DFT results

cubic indium(III) phosphide (F$\bar{4}$3m, #216), indium self-interstitial (In$_{i}$), minimum-energy configuration at every charge state
functional: DD-r²SCAN
relaxation volume at charge +2, Fermi level at the top of the valence band: 31.5 Å³
ΔV$_{rel}$ (q = +2, E$_F$ = E$_C$): 59.5 Å³
change in formation energy per unit tensile biaxial strain in the (001) plane for charge state +2 with the Fermi level at the valence band maximum: -127 meV/%
linear coefficient of E$_f$(ε) for uniaxial stress in the [110] direction, ε > 0 in tension, charge state +2, ε$_F$ at the VBM: -63 meV/%

rutile SnO2 (P42/mnm), Nb on Sn's site next to Zn on Sn's site, in its lowest form at each charge
functional: DD-r²SCAN
remark: not checked against measurements
relaxation volume at charge +1, Fermi level at the top of the valence band: 1.3 Å³
ΔV$_{rel}$ (q = +1, E$_F$ = E$_C$): 9.9 Å³

cubic boron nitride (F$\bar{4}$3m, #216), vacancy-beryllium pair (V$_{N}$–Be$_{B}$), minimum-energy configuration at every charge state
functional: r2SCAN
remark: not checked against measurements
relaxation volume at charge +2, Fermi level at the top of the valence band: 6.1 Å³
ΔV$_{rel}$ (q = +2, E$_F$ = E$_C$): 7.2 Å³
change in formation energy per unit tensile biaxial strain in the (001) plane for charge state +2 with the Fermi level at the valence band maximum: -236 meV/%
minimum ∂E$_{form}$/∂ε over orientations, uniaxial tension along [110] with lateral relaxation, charge state +2, Fermi level at E$_v$: -156 meV/%
strain coefficient of the formation energy (tension positive) for uniaxial loading along [110] with free lateral relaxation, most positive over orientations, charge +2, Fermi level at E$_V$: -81 meV/%

orthorhombic nickel monosilicide (Pnma, #62), bromine at an interstitial site (Br$_{i}$), Br replaces Si, displaced Si sits on a Ni site, displaced Ni goes off-lattice (lowest-energy site), 6 Ni/3 Si neighbours
functional: r2SCAN
remark: rough, from a coarse k-mesh
relaxation volume ΔV$_{rel}$: 27.7 Å³

beta-silicon nitride (P6$_3$/m, #176), silicon-hafnium pair (Si$_{N}$–Hf$_{Si}$), minimum-energy configuration at every charge state
functional: HSE06
remark: the pair may not be bound; not checked against measurements
relaxation volume at charge -1, Fermi level at the top of the valence band: 14.1 Å³
ΔV$_{rel}$ (q = -1, E$_F$ = E$_C$): 11.9 Å³
change in formation energy per unit tensile biaxial strain in the (001) plane for charge state -1 with the Fermi level at the valence band maximum: -351 meV/%
minimum ∂E$_{form}$/∂ε over orientations, uniaxial tension along [100] with lateral relaxation, charge state -1, Fermi level at E$_v$: -184 meV/%
strain coefficient of the formation energy (tension positive) for uniaxial loading along [100] with free lateral relaxation, most positive over orientations, charge -1, Fermi level at E$_V$: 26 meV/%

alpha-aluminum oxide, tantalum at an interstitial site (Ta$_{i}$), minimum-energy configuration at every charge state
functional: DD-r²SCAN
remark: not checked against measurements
relaxation volume at charge +1, Fermi level at the top of the valence band: 21.9 Å³
ΔV$_{rel}$ (q = +1, E$_F$ = E$_C$): 30.0 Å³

CuAu-I ordered InGaAs2 (P-4m2), Be on Ga's site next to S on As's site, an ordered alloy, in its lowest form at each charge
functional: r2SCAN
remark: not checked against measurements
relaxation volume in charge state 0: -17.4 Å³
formation energy sensitivity to equibiaxial tensile strain in the (001) plane for the defect with charge 0, ∂E$_{form}$/∂ε: 72 meV/%
min. dE_f/dε over orientations (uniaxial stress ∥ [100], tetragonal cell, tensile ε > 0, q = 0): 31 meV/%
maximum strain derivative of the defect formation energy over orientations, uniaxial tension along [100] of the tetragonal cell, charge state 0: 40 meV/%

bixbyite indium(III) oxide (Ia$\bar{3}$, #206), tin-nitrogen pair (Sn$_{In}$–N$_{O}$), minimum-energy configuration at every charge state
functional: DD-r²SCAN
remark: the pair may not be bound; not checked against measurements
relaxation volume at charge +2, Fermi level at the top of the valence band: 1.3 Å³
ΔV$_{rel}$ (q = +2, E$_F$ = E$_C$): 12.7 Å³
minimum dE_f/dε over defect orientations for biaxial tensile strain in the (001) plane, q = +2, E$_F$ at the VBM: -107 meV/%
max. slope of formation energy vs. (001) biaxial tensile strain across orientational variants of the defect, q = +2, E$_F$ = VBM: 116 meV/%
minimum ∂E$_{form}$/∂ε over orientations, uniaxial tension along [110] with lateral relaxation, charge state +2, Fermi level at E$_v$: -58 meV/%
strain coefficient of the formation energy (tension positive) for uniaxial loading along [110] with free lateral relaxation, most positive over orientations, charge +2, Fermi level at E$_V$: 83 meV/%

wurtzite gallium(III) nitride, hydrogen-cadmium pair (H$_{i}$–Cd$_{Ga}$), minimum-energy configuration at every charge state
functional: DD-r²SCAN
remark: not checked against measurements
relaxation volume in charge state 0: 11.0 Å³
formation energy sensitivity to equibiaxial tensile strain in the (001) plane for the defect with charge 0, ∂E$_{form}$/∂ε: -204 meV/%
rate of change of the formation energy with uniaxial-stress tensile strain along [100], q = 0, lowest value over orientations: -94 meV/%
rate of change of the formation energy with uniaxial-stress tensile strain along [100], q = 0, highest value over orientations: -56 meV/%

α-quartz silicon dioxide (P3$_2$21, #154), hydrogen-aluminum pair (H$_{i}$–Al$_{Si}$), minimum-energy configuration at every charge state
functional: HSE06
remark: not checked against measurements
relaxation volume in charge state 0: 12.4 Å³
formation energy sensitivity to equibiaxial tensile strain in the (001) plane for the defect with charge 0, ∂E$_{form}$/∂ε: -52 meV/%
rate of change of the formation energy with uniaxial-stress tensile strain along [100], q = 0, lowest value over orientations: -40 meV/%
rate of change of the formation energy with uniaxial-stress tensile strain along [100], q = 0, highest value over orientations: -10 meV/%

monoclinic gallium(III) oxide, chlorine-calcium pair (Cl$_{O}$–Ca$_{Ga}$), minimum-energy configuration at every charge state
functional: r2SCAN
remark: not checked against measurements
relaxation volume in charge state 0: 21.8 Å³
formation energy sensitivity to equibiaxial tensile strain in the (001) plane for the defect with charge 0, ∂E$_{form}$/∂ε: -305 meV/%
formation energy change per unit tensile strain under [100] uniaxial stress, defect charge 0: -65 meV/%

rock-salt magnesia, vacancy-gallium pair (V$_{O}$–Ga$_{Mg}$), minimum-energy configuration at every charge state
functional: HSE06
remark: not checked against measurements
relaxation volume at charge -1, Fermi level at the top of the valence band: 14.6 Å³
ΔV$_{rel}$ (q = -1, E$_F$ = E$_C$): 4.3 Å³
minimum dE_f/dε over defect orientations for biaxial tensile strain in the (001) plane, q = -1, E$_F$ at the VBM: -240 meV/%
max. slope of formation energy vs. (001) biaxial tensile strain across orientational variants of the defect, q = -1, E$_F$ = VBM: -190 meV/%
minimum ∂E$_{form}$/∂ε over orientations, uniaxial tension along [110] with lateral relaxation, charge state -1, Fermi level at E$_v$: -115 meV/%
strain coefficient of the formation energy (tension positive) for uniaxial loading along [110] with free lateral relaxation, most positive over orientations, charge -1, Fermi level at E$_V$: -91 meV/%

rutile germania (P4$_2$/mnm, #136), gallium-gallium pair (Ga$_{Ge}$–Ga$_{Ge}$), minimum-energy configuration at every charge state
functional: DD-r²SCAN
remark: the pair may not be bound; not checked against measurements
relaxation volume at charge -2, Fermi level at the top of the valence band: 7.0 Å³
ΔV$_{rel}$ (q = -2, E$_F$ = E$_C$): -9.7 Å³
change in formation energy per unit tensile biaxial strain in the (001) plane for charge state -2 with the Fermi level at the valence band maximum: -146 meV/%
linear coefficient of E$_f$(ε) for uniaxial stress in the [100] direction, ε > 0 in tension, charge state -2, ε$_F$ at the VBM: -38 meV/%

cubic zinc sulphide, aluminum at an interstitial site (Al$_{i}$), most stable configuration on the diffusion path
functional: r2SCAN
remark: a rival form or path lies close; not checked against measurements
relaxation volume at charge +1, Fermi level at the top of the valence band: 20.5 Å³
ΔV$_{rel}$ (q = +1, E$_F$ = E$_C$): 29.8 Å³

cubic boron arsenide, zirconium at an interstitial site (Zr$_{i}$), most stable configuration on the diffusion path
functional: HSE06
remark: not checked against measurements
relaxation volume in charge state 0: 28.6 Å³

zinc-blende GaP (F-43m), Si on Ga's site next to Si on Ga's site, in its lowest form at each charge
functional: DD-r²SCAN
remark: not checked against measurements
relaxation volume at charge +1, Fermi level at the top of the valence band: -5.8 Å³
ΔV$_{rel}$ (q = +1, E$_F$ = E$_C$): -8.6 Å³
minimum dE_f/dε over defect orientations for biaxial tensile strain in the (001) plane, q = +1, E$_F$ at the VBM: -52 meV/%
max. slope of formation energy vs. (001) biaxial tensile strain across orientational variants of the defect, q = +1, E$_F$ = VBM: 82 meV/%
minimum ∂E$_{form}$/∂ε over orientations, uniaxial tension along [110] with lateral relaxation, charge state +1, Fermi level at E$_v$: -93 meV/%
strain coefficient of the formation energy (tension positive) for uniaxial loading along [110] with free lateral relaxation, most positive over orientations, charge +1, Fermi level at E$_V$: 41 meV/%

zinc-blende GaAs (F-43m), As on Ga's site next to Be on Ga's site, in its lowest form at each charge
functional: DD-r²SCAN
relaxation volume in charge state 0: -5.2 Å³
formation energy sensitivity to equibiaxial tensile strain in the (001) plane for the defect with charge 0, ∂E$_{form}$/∂ε: 28 meV/%
rate of change of the formation energy with uniaxial-stress tensile strain along [110], q = 0, lowest value over orientations: 8 meV/%
rate of change of the formation energy with uniaxial-stress tensile strain along [110], q = 0, highest value over orientations: 19 meV/%

gallium antimonide-I, vanadium substituting for gallium, minimum-energy configuration at every charge state
functional: DD-r²SCAN
remark: not checked against measurements
relaxation volume in charge state 0: 3.3 Å³
formation energy sensitivity to equibiaxial tensile strain in the (001) plane for the defect with charge 0, ∂E$_{form}$/∂ε: -13 meV/%
formation energy change per unit tensile strain under [110] uniaxial stress, defect charge 0: -6 meV/%

HfO2 (Pca21), Y on Hf's site next to interstitial H, in its lowest form at each charge
functional: HSE06
remark: not checked against measurements
relaxation volume at charge +1, Fermi level at the top of the valence band: 8.8 Å³
ΔV$_{rel}$ (q = +1, E$_F$ = E$_C$): 10.2 Å³

fcc elemental silver, vacancy-indium pair (V$_{Ag}$–In$_{Ag}$), most stable configuration on the diffusion path
functional: RPBE
remark: a rival form or path lies close; the same calculation in PBEsol missed its lab check
relaxation volume ΔV$_{rel}$: -0.6 Å³

cubic Y2O3 (Ia-3), Al on Y's site next to interstitial O, in its lowest form at each charge
functional: DD-r²SCAN
remark: not checked against measurements
relaxation volume at charge -2, Fermi level at the top of the valence band: 6.2 Å³
ΔV$_{rel}$ (q = -2, E$_F$ = E$_C$): -3.1 Å³
minimum dE_f/dε over defect orientations for biaxial tensile strain in the (001) plane, q = -2, E$_F$ at the VBM: -86 meV/%
max. slope of formation energy vs. (001) biaxial tensile strain across orientational variants of the defect, q = -2, E$_F$ = VBM: -42 meV/%
minimum ∂E$_{form}$/∂ε over orientations, uniaxial tension along [110] with lateral relaxation, charge state -2, Fermi level at E$_v$: -95 meV/%
strain coefficient of the formation energy (tension positive) for uniaxial loading along [110] with free lateral relaxation, most positive over orientations, charge -2, Fermi level at E$_V$: 49 meV/%

orthorhombic rhodium silicide (Pnma, #62), bromine at an interstitial site (Br$_{i}$), energetically most favorable site, Br dislodges Si and takes its place, 6 Rh and 4 Si around Br, host Si moved off regular sites
functional: r2SCAN
remark: rough, from a coarse k-mesh
relaxation volume ΔV$_{rel}$: 24.7 Å³

Cu3Al (Pmmn), O at a vacancy of Cu near Cu on Al's site, with the a axis shorter than b
functional: r2SCAN
relaxation volume in a 192-site supercell: 1.5 Å³
nearest defect atom–Al distance: 1.81 Å
Bader charge on the O point-defect atom: -1.58 e

4H-SiC (P63mc), vanadium (V, which isn't a vacancy) on Si's site next to interstitial H, in its lowest form at each charge
functional: DD-r²SCAN
remark: not checked against measurements
relaxation volume at charge +2, Fermi level at the top of the valence band: 6.6 Å³
ΔV$_{rel}$ (q = +2, E$_F$ = E$_C$): 7.6 Å³
change in formation energy per unit tensile biaxial strain in the (001) plane for charge state +2 with the Fermi level at the valence band maximum: -260 meV/%
linear coefficient of E$_f$(ε) for uniaxial stress in the [100] direction, ε > 0 in tension, charge state +2, ε$_F$ at the VBM: -104 meV/%